Computed values

Formula; Symmetry; Functional; Remark; Formation energy [eV/atom]
orthorhombic Ti2VGe6; C222; DFT (PBEsol); -; -0.44
rhombohedral Hf2SnSe6; R-3; r2SCAN+D3(BJ); -; -1.13
cubic ZrCu2Ga; Fm-3m; SCAN+rVV10; -; -0.39
cubic CdSn3Se4; Pm-3m; HSE06 hybrid DFT; doubtful: it includes the strain energy of another functional's geometry; -0.43
trigonal CsGaSbH; P3m1; DFT (PBEsol); -; -0.35
monoclinic Zn2Cd2STe3; C2; PBEsol+D3; -; -0.36
monoclinic Ti2TaGeSi5; C2; PET-MAD-S 1.6 (machine-learned potential); -; -0.46
tetragonal GeTe3; P4/mmm; MS-PBEl; -; 0.03
rhombohedral NaSr2O6I; R-3; DFT-LDA; -; -2.14
tetragonal K2MgSiS4; I-42m; vdW-DF-C09; -; -1.42
orthorhombic InAl4N5; Imm2; PET-OMat-S (machine-learned potential); -; -1.11
Cs2PtCl2Br2; Pmm2; TPSS; doubtful: it includes the strain energy of another functional's geometry; -1.31
rhombohedral LiGePSe; R3m; HSE06 hybrid DFT; -; -0.52
rhombohedral Sc2InAlN4; R3m; DFT (PBEsol); -; -1.25
NiSiGe; F-43m; HSE06 hybrid DFT; doubtful: it includes the strain energy of another functional's geometry; -0.22
tetragonal Cs2CdZrO4; I-4; r2SCAN meta-GGA; -; -2.25
tetragonal MgNaAgSnS4; I-4; r2SCAN meta-GGA; -; -0.92
stannite copper cadmium tin sulfide; I-42m; DFT-LDA; -; -0.52
FrCsAgScCl6; F-43m; r2SCAN+rVV10+SOC; -; -2.17
tetragonal Hf5TiSn2; I4/mmm; GAM; -; -0.24
rhombohedral BeZn3S2Se2; R3m; SG4; doubtful: it includes the strain energy of another functional's geometry; -0.71
rhombohedral CsK2Au3Bi2; R-3m; DFT (PBEsol); -; -0.35
Cu2HgGeS2Te2; Fmm2; DFT (PBEsol); -; -0.17
orthorhombic Nb2Co3Ni3; C222; MACE-MPA-0 (machine-learned potential); -; -0.18